According to r²SCAN+SOC, the Ba-Mg-Ag-In compound BaMgAg₂In₂ (P3̄m1) has a N(E) within ~0.2 eV of EF of 0.466 states/eV per atom.